Calculated properties

- CrB4 in Immm, r2SCAN structure, axes a < b < c: DFT (PBEsol) (remark: the lattice has imaginary phonons at 295 K in one or more functionals) ballistic conductance per unit area across the (001) plane 0.233 ×10¹⁵ S/m², ballistic conductance per unit area across the (100) plane 0.123 ×10¹⁵ S/m², ballistic conductance per unit area across the (010) plane 0.289 ×10¹⁵ S/m², ballistic conductance per unit area across the (110) plane 0.185 ×10¹⁵ S/m², ballistic conductance per unit area across the (101) plane 0.161 ×10¹⁵ S/m², ballistic conductance per unit area across the (011) plane 0.261 ×10¹⁵ S/m²
- indium antimonide in F-43m, cubic, Sc on In's site at the intrinsic stacking fault on (111), in the q = 0 charge state: r2SCAN (VASP) V_rel (far from the fault) 1.7 Å^3
- Ni2Al3 in P-3m1, trigonal, nickel-on-aluminum antisite, Al (1a) site: LAK + defect scattering theory (remark: not checked against measurements) isotropic average of the dilute-limit defect resistivity per at.% 22.2 μΩ cm per at.%
- antipolar orthorhombic (Pbca) ZrO2 with Ge on 6.25% of the cation sites, clamped to the polar phase's (111) plane at -1% biaxial strain, in its own lowest orientation, one quasi-random Zr30Ge2O64 cell: r2SCAN+rVV10 effective number of nearest neighbors of Ge 5.8, average bond distance of Ge to its bonded neighbors 1.945 Å, effective number of nearest neighbors of Zr 6.8, average bond distance of Zr to its bonded neighbors 2.144 Å, effective number of nearest neighbors of O 3.3, average bond distance of O to its bonded neighbors 2.125 Å
- bare Cu(111) slab, surface Cu atom (bonded to 9 Cu, and to Cl of the adsorbate; 0.1 Å above the adsorbate-free surface's top heavy atom; one of 2 alike) beside intact adsorbed MoO2Cl2, θ = 1.14 nm⁻²: r2SCAN on r2SCAN+rVV10 geometries (remark: partly dissociated, with a bond stretched by over 18%; at best metastable, as a reacted form is lower) atoms-in-molecules (AIM) charge on Cu in the ground state 0.14 e, Bader charge of Cu with the core hole (hole charge included) 0.64 e, spread of the Cu 2p3/2 initial-state shifts across like atoms (highest minus lowest) 0.06 eV
- a-Ga2O3, Ga atom (bonded to 5 O; 3.39 Å from the defect) at an O vacancy holding one H (charge +1; as H on metal; the missing O was bonded to 3 Ga; nearest metals Ga at 1.9 Å, Ga at 2.2 Å, Ga at 2.3 Å, Ga at 3.3 Å and Ga at 3.7 Å): HSE06 on r2SCAN geometries (remark: such values missed their lab check; a learned potential made the glass) ⁷¹Ga C_Q -23.4 MHz
- PSG with a 1:8 P:Si atomic ratio (modeled as Si32P4O74), one Ne atom, at the bottleneck of one simulation cell, within a ring of 9 Si, 1 P and 10 O, centered 2.21 Å from the nearest atom of the unperturbed glass, shortest contact Ne···O 2.49 Å: rev-vdW-DF2 on r2SCAN+rVV10 geometries (remark: not checked against measurements; the glass is a bond-switching model) percolation barrier for permeation through the glass, measured from the free gas 0.43 eV, migration barrier from the lowest-energy site to the highest saddle point on the most favorable path through the glass 0.54 eV
- amorphous TiO2 with 4.1 OH per 100 Å² of surface, reaction Ru(tmm)(CO)3 → Ru(tmm)(CO)2* + CO (Ru(tmm)(CO)3 = tricarbonyl(trimethylenemethane)ruthenium) at a full inhibitor layer of 3-hexyne (bound by hexyne + H* → C6H11*; 2.7 per nm²), simulation cell cross-section 1.46 nm²: r2SCAN+rVV10 (remark: not checked against measurements; one patch of a glass that a learned potential made) reaction energy from the separated reactants to the adsorbed products 1.73 eV, reaction energy to the fully separated products, referenced to the separated reactants 2.00 eV
- beta-Si3N4 in P63/m, interstitial Au, charge -2, spin 1/2, about Cs symmetry, nucleus: Si with 4 N at 1.68 to 1.74 Å, 5.54 Å from the atom with the most spin: HSE06 hybrid DFT (remark: this charge is never the stable one) integrated spin magnetization in the atom's Voronoi volume 0.005 electrons, integrated s spin density inside the atomic PAW sphere 0.002 electrons, p contribution to the site's PAW-sphere spin magnetisation 0.003 electrons
- the gas-phase reaction Sr(NEtMe)2 → SrH(NEtMe) + MeN=CHMe: transition-state theory on PBE0-D3(BJ) (remark: not checked against measurements; the saddle lies below the separated products) log10 of the high-pressure-limit unimolecular rate constant k∞ in s⁻¹ at 200 °C 2.3, log10 of the high-pressure-limit unimolecular rate constant k∞ in s⁻¹ at 300 °C 5.3, log10 of the high-pressure-limit unimolecular rate constant k∞ in s⁻¹ at 400 °C 6.6
- single Cu adatom on the Ti(0001) surface: transition-state theory on PBEsol (remark: the same calculation in r2SCAN+rVV10 missed its lab check on barriers; the program warned about an electronic state; only a scale, as the barrier is under 3 kT) single-path hopping rate in the most favorable direction at 25 °C 7.2e+11 s⁻¹, single-path hopping rate in the most favorable direction at 100 °C 9e+11 s⁻¹, single-path hopping rate in the most favorable direction at 250 °C 1.2e+12 s⁻¹, single-path hopping rate in the most favorable direction at 400 °C 1.3e+12 s⁻¹
- near-interface Si dangling bond (back bonds: 2 N, 1 O) in Si4O5N2 on Si(001), 1.9 Å into the amorphous Si4O5N2 from interface 1, total charge 0, reaction: Si• + H2O → Si-OH + H: HISS (remark: one path at one site in one model; an end point may not be fully relaxed; the path dips below its start; not checked against measurements) reaction energy, ΔE -0.16 eV